[GGA-PBEsol] SrZn2P2 (space group I4/mmm, #139): bulk modulus B = 64 GPa
[MACE-MPA-0 (machine-learned potential)] Y2NiMg (space group P4/mmm, #123): average volume per atom = 24 A^3/atom
[GGA-PBEsol] TiRhP (space group P-62m, #189) (remark: without LO-TO splitting): highest-frequency Γ mode without LO–TO splitting = 395 cm⁻¹
[r²SCAN] NaAg2InCl6 (space group R3, #146), (0001) plane strained biaxially by -4.5%: strain energy per atom = 14.60 meV per atom, mean biaxial stress (tension positive) = -2.082 GPa
[GGA-PBEsol] ZrTi2Os3 (space group P-3m1): bulk modulus B = 250 GPa
[MACE-MPA-0 (machine-learned potential)] LaPdNi4 (space group Cmmm, #65) (remark: without LO-TO splitting): highest-frequency Γ mode without LO–TO splitting = 264 cm⁻¹
[PET-OMAD-S (machine-learned potential)] In2Ga2As3Sb (space group P3m1), +0.8% uniaxial strain along [1-100]: average volume per atom = 27 A^3/atom
[r2SCAN+SOC] Ta3Cr (space group P4/mmm): density of electronic states g(E) within roughly 0.2 eV on either side of the Fermi level = 1.220 states/eV per atom
[r²SCAN] ordered Mg0.25Cd0.5Zn0.25Te (space group R3m, #160): m_e* = 0.13 m_e
[HSEsol+SOC] cobalt phosphoselenide (space group P2_13, #198), same cell size and shape as RhPSe: frequency of the lowest Γ-point optical mode (negative values denote imaginary frequencies) = 153.7 cm⁻¹
[r²SCAN] SnGe5 (space group P6_3mc, #186): E_form = 0.1 eV per atom
[DD-RSH-CAM] CaSn2Se3 (space group P-3m1, #164): theoretical band-gap energy = 0.6 eV
[vdW-DF3-opt2] NaCa2AlS4 (space group I-42m): average volume per atom = 25 A^3/atom
[HSE03] BiSAt (space group P2_1/m, #11): average volume per atom = 40 A^3/atom
[GGA-PBEsol] ScIn3O6 (space group Pmn2_1, #31) (remark: doubtful: the cell and its end members may not have kept one structure): Sc2O3–In2O3 mixing energy (Pnma endmembers as reference) = 1.158 meV per atom
[r2SCAN+rVV10] HfPt3S8 (space group P-3m1): lattice parameter a = 3.567 Å, lattice constant c = 21.33 Å, ρ = 7.207 g/cc, mean nearest-neighbour distance = 2.426 Å